DFT results

We ran HSE06 on a defect pair of chlorine substituting for oxygen and tantalum substituting for zirconium (Cl_O–Ta_Zr) in monoclinic ZrO₂ in P2₁/c (charge -1, spin 1/2, on the O site with 3 Zr at a mean 2.09 Å, about C1 symmetry, nucleus: Cl with 1 Ta at 2.39 Å, 2 Zr at 2.45 to 2.60 Å and 3 O at 2.62 to 2.73 Å, part of the defect, 2.39 Å from the atom with the most spin) (remark: this charge is never the stable one; the isotropic part lacks core polarization; in a test radical the isotropic part was over 25% off the all-electron value) and found that its isotropic ³⁵Cl hyperfine coupling a is -0.31 MHz and its axial ³⁵Cl hyperfine coupling b (A∥ = a + 2b) is -0.91 MHz. When Cl on O's site next to Cl on O's site in alpha-Al2O3 in R-3c (charge +1, spin 1/2, about C1 symmetry, nucleus: Cl with 3 Al at 2.13 to 2.31 Å, part of the defect, 2.79 Å from the atom with the most spin) is calculated with DD-PBE0 on HSE06 geometries (remark: this charge is never the stable one; the isotropic part lacks core polarization), the isotropic ³⁵Cl hyperfine coupling a is 1.64 MHz and the axial ³⁵Cl hyperfine coupling b (A∥ = a + 2b) is 0.15 MHz.